Task: estimate the LAK on r²SCAN geometries result for an O atom (bonded to 1 In and 3 Zn; 3.10 Å from the defect) at an O vacancy holding two H (charge 0; as two H on metals; the missing O was bonded to 4 Zn; nearest metals Zn at 1.9 Å, Zn at 2.0 Å, Zn at 2.1 Å, Zn at 2.1 Å and Zn at 3.7 Å) in In-Ga-Zn oxide (amorphous, 1:1:4 metal atomic ratio) (remark: such values missed their lab check; a learned potential made the glass; includes a lasting rearrangement of the glass).
Answer: quadrupole coupling C_Q of ¹⁷O -2.43 MHz